Computed values

Compound & Case & Method & Remark & Result \\
\hline
amorphous InGaZnO₄ with a low mass density of 5.24 g cm⁻³ & Zn atom (bonded to 4 O; 2.44 Å from the defect) at interstitial H (charge -1; as H on metal; nearest metals Ga at 1.6 Å, Zn at 2.4 Å, Zn at 2.4 Å, Zn at 2.8 Å and In at 3.0 Å) & LAK on r2SCAN geometries & such values missed their lab check; a learned potential made the glass; usually not the lowest form at this charge & quadrupole coupling C_Q of ⁶⁷Zn -15.6 MHz \\
amorphous Ga-Zn mixed oxide with a molar Ga-to-Zn ratio of 1:2 & Zn atom (bonded to 5 O; 3.98 Å from the defect) at an O vacancy holding one H (charge +1; as H on metal; the missing O was bonded to 4 Zn; nearest metals Zn at 1.8 Å, Zn at 2.0 Å, Zn at 2.5 Å, Zn at 3.0 Å and Ga at 3.0 Å) & LAK on r2SCAN geometries & such values missed their lab check; a learned potential made the glass & quadrupole coupling C_Q of ⁶⁷Zn 28.6 MHz \\
In-Ga-Zn oxide (amorphous, 1:3:6 metal atomic ratio) & Zn atom (bonded to 4 O at 1.94 to 2.02 Å) (the higher in coupling of 2 such), quenched structure 3, no defects & LAK on r2SCAN geometries & such values missed their lab check; a learned potential made the glass & quadrupole coupling C_Q of ⁶⁷Zn -16.0 MHz \\
amorphous In-Ga-Zn oxide (In:Ga:Zn = 4:2:3) & Zn atom (bonded to 5 O; 2.55 Å from the defect) at interstitial H (charge -1; as a hydroxyl; nearest metals Zn at 2.3 Å, Zn at 2.5 Å, Zn at 2.7 Å, In at 2.7 Å and In at 2.8 Å) & LAK on r2SCAN geometries & such values missed their lab check; a learned potential made the glass; it may ionize in a larger cell; metals trap two of the electrons, and in HSE06 such forms are almost never as stable as charge +1 & quadrupole coupling C_Q of ⁶⁷Zn 39.4 MHz \\
amorphous In-Zn oxide (In:Zn = 1:3) & Zn atom (bonded to 4 O; 3.90 Å from the defect) (the higher in coupling of 2 such) at an O vacancy holding one H (charge -1; as H on metal; the missing O was bonded to 1 In and 3 Zn; nearest metals Zn at 1.5 Å, Zn at 2.0 Å, Zn at 2.1 Å, In at 2.1 Å and In at 3.5 Å) & r²SCAN & such values missed their lab check; a learned potential made the glass; it may ionize in a larger cell; metals trap two of the electrons, and in HSE06 such forms are almost never as stable as charge +1 & quadrupole coupling C_Q of ⁶⁷Zn 20.5 MHz; field-gradient asymmetry η 0.41 \\
amorphous In-Ga-Zn oxide (In:Ga:Zn = 1:1:4) & Zn atom (bonded to 4 O; 3.29 Å from the defect) at an O vacancy holding one H (charge -1; as H on metal; the missing O was bonded to 1 In, 1 Ga and 2 Zn; nearest metals Zn at 1.6 Å, In at 1.6 Å, Zn at 2.1 Å, Zn at 2.4 Å and Ga at 2.9 Å) & LAK on r2SCAN geometries & such values missed their lab check; a learned potential made the glass; it may ionize in a larger cell; metals trap two of the electrons, and in HSE06 such forms are almost never as stable as charge +1 & quadrupole coupling C_Q of ⁶⁷Zn 13.4 MHz \\
In-Ga-Zn oxide (amorphous, 3:1:1 metal atomic ratio) & Zn atom (bonded to 4 O; 3.85 Å from the defect) at interstitial H (charge -1; as H on metal; nearest metals In at 1.9 Å, In at 1.9 Å, Ga at 2.7 Å, Zn at 3.0 Å and Zn at 3.0 Å) & LAK on r2SCAN geometries & such values missed their lab check; a learned potential made the glass; usually not the lowest form at this charge; includes a lasting rearrangement of the glass; the sign means little, as η is near 1 & quadrupole coupling C_Q of ⁶⁷Zn 26.1 MHz \\
amorphous In-Zn mixed oxide with a molar In-to-Zn ratio of 1:2 & Zn atom (bonded to 4 O; 3.58 Å from the defect) at interstitial H (charge -1; as a hydroxyl; nearest metals Zn at 2.5 Å, Zn at 2.5 Å, Zn at 2.6 Å, Zn at 2.6 Å and In at 2.7 Å) & r²SCAN & such values missed their lab check; a learned potential made the glass; it may ionize in a larger cell; metals trap two of the electrons, and in HSE06 such forms are almost never as stable as charge +1 & quadrupole coupling C_Q of ⁶⁷Zn 20.5 MHz; field-gradient asymmetry η 0.64 \\
amorphous Ga-Zn mixed oxide with a molar Ga-to-Zn ratio of 1:5 & Zn atom (bonded to 3 O; 2.92 Å from the defect) at an O vacancy holding one H (charge +1; as H on metal; the missing O was bonded to 1 Ga and 2 Zn; nearest metals Ga at 1.9 Å, Zn at 2.0 Å, Zn at 2.6 Å, Zn at 2.8 Å and Zn at 2.9 Å) & LAK on r2SCAN geometries & such values missed their lab check; a learned potential made the glass; includes a lasting rearrangement of the glass & quadrupole coupling C_Q of ⁶⁷Zn 48.1 MHz \\
In-Ga-Zn oxide (amorphous, 2:1:1 metal atomic ratio) & Zn atom (bonded to 4 O; 3.88 Å from the defect) at an O vacancy (charge 0; the missing O was bonded to 4 In; nearest metals In at 1.7 Å, In at 1.9 Å, In at 2.4 Å, In at 2.7 Å and In at 3.6 Å) & HSE06 on r2SCAN geometries & such values missed their lab check; a learned potential made the glass & quadrupole coupling C_Q of ⁶⁷Zn -15.3 MHz \\
In-Ga-Zn oxide (amorphous, 3:1:2 metal atomic ratio) & Zn atom (bonded to 3 O and 1 H; to 4 O without the defect; 1.67 Å from the defect) at interstitial H (charge -1; as H on metal; nearest metals Zn at 1.6 Å, Zn at 1.7 Å, Ga at 3.1 Å, In at 3.3 Å and In at 3.3 Å) & r²SCAN & such values missed their lab check; a learned potential made the glass; usually not the lowest form at this charge & quadrupole coupling C_Q of ⁶⁷Zn -17.5 MHz; field-gradient asymmetry η 0.18 \\
amorphous In-Zn mixed oxide with a molar In-to-Zn ratio of 1:5 & Zn atom (bonded to 4 O; to 5 O without the defect; 3.64 Å from the defect) at an O vacancy (charge 0; the missing O was bonded to 3 In and 2 Zn; nearest metals In at 1.5 Å, Zn at 2.2 Å, Zn at 2.3 Å, In at 2.6 Å and In at 2.6 Å) & HSE06 on r2SCAN geometries & such values missed their lab check; a learned potential made the glass & quadrupole coupling C_Q of ⁶⁷Zn 27.1 MHz \\